* a single Ru adatom on one layer of pseudomorphic Au on Ru(0001): transition-state theory on RPBE with r2SCAN+rVV10's prefactor (remark: not checked against measurements; the added element's arrangement is assumed) per-path rate constant for hopping in the lowest-barrier direction at 25 °C 4.6e+08 s⁻¹, per-path rate constant for hopping in the lowest-barrier direction at 100 °C 2.6e+09 s⁻¹, per-path rate constant for hopping in the lowest-barrier direction at 250 °C 1.8e+10 s⁻¹, per-path rate constant for hopping in the lowest-barrier direction at 400 °C 5.4e+10 s⁻¹
* alpha-quartz SiO2, platinum atom occupying a silicon lattice site (Pt_Si), charge +1, spin 1/2, about C2 symmetry, nucleus: Si with 4 O at 1.60 to 1.62 Å, 5.63 Å from the atom with the most spin, mean of 2 alike: PBEsol on HSE06 geometries (remark: the ground state is unsure) net unpaired spin inside the atomic Voronoi polyhedron 0.000 electrons
* amorphous InGaZnO4, Ga atom (bonded to 4 O; 3.27 Å from the defect) at an O vacancy holding two H (charge 0; as two H on metals; the missing O was bonded to 1 In, 1 Ga and 1 Zn; nearest metals Ga at 1.8 Å, Zn at 2.2 Å, In at 2.3 Å, Zn at 2.8 Å and Ga at 3.6 Å): LAK on r2SCAN geometries (remark: such values missed their lab check; a learned potential made the glass; includes a lasting rearrangement of the glass) ⁷¹Ga QCC (C_Q) -5.6 MHz
* Br2 adsorbed on bare Mo(110), coverage 0.89 per nm², reacted: split into 2 × Br (on Mo), 1 Br-Br bond opened: r2SCAN+rVV10 (remark: this method missed its lab check) adsorption energy of the reacted state relative to the gas-phase molecule (negative if exothermic) -6.13 eV